Computed values

[DFT-r2SCAN] SrIn2N2 (P63/mmc, no. 194): u_rms,∥c(Sr, 298 K) = 0.079 Å, root mean square atomic displacement (Sr, ⊥ c, 298 K) = 0.071 Å, u_rms,∥c(In, 298 K) = 0.068 Å, root mean square atomic displacement (In, ⊥ c, 298 K) = 0.075 Å, u_rms,∥c(N, 298 K) = 0.080 Å, root mean square atomic displacement (N, ⊥ c, 298 K) = 0.074 Å
[r2SCAN+U] FeGaF6 (R-3, no. 148): u_rms,∥c(Fe, 298 K) = 0.070 Å, root mean square atomic displacement (Fe, ⊥ c, 298 K) = 0.074 Å, u_rms,∥c(Ga, 298 K) = 0.070 Å, root mean square atomic displacement (Ga, ⊥ c, 298 K) = 0.074 Å, u_rms,∥c(F, 298 K) = 0.104 Å, root mean square atomic displacement (F, ⊥ c, 298 K) = 0.101 Å
[r2SCAN+U] GdCr3(BO3)4 (R32): u_rms,∥c(O, 298 K) = 0.090 Å, root mean square atomic displacement (O, ⊥ c, 298 K) = 0.076 Å
[DFT-r2SCAN] lanthanum tantalate (P2/c, no. 13): root-mean-square displacement of lanthanum atoms along a at 298 K = 0.066 Å, r.m.s. amplitude of vibration of lanthanum parallel to the b axis at 298 K = 0.067 Å, u_rms,∥c(La, 298 K) = 0.065 Å, root-mean-square displacement of tantalum atoms along a at 298 K = 0.060 Å, r.m.s. amplitude of vibration of tantalum parallel to the b axis at 298 K = 0.064 Å, u_rms,∥c(Ta, 298 K) = 0.054 Å